compound & space group & functional & remark & energy difference ΔE with respect to the P3221 phase [meV/atom] \\
\hline
rock-salt HgS & Fm-3m & DFT (r2SCAN) & doubtful: it includes the strain energy of another functional's geometry & 156.3 \\